Crystal, System, Method, Remark, Segregation energy from a substitutional site in bulk NiSi2 (negative if bound) [eV]
S substituting for Si at the Σ5 (210)[001] symmetric tilt grain boundary in fluorite NiSi2, "substituting for Si 0.3 Å from the boundary plane, one solute atom per 1.30 nm²", DFT-r2SCAN, not checked against measurements, -0.95